At the r2SCAN meta-GGA level, the cubic AlCaO6SrTa(1 0 0) surface (space group F-43m, cubic) shows a surface energy γ of 1.39 J/m².
According to r2SCAN meta-GGA, the monoclinic Ag4AuIn4Li5O20Sc6(2 0 3) surface (space group C2/m, monoclinic) (remark: may be polar) has a surface energy γ of 1.08 J/m².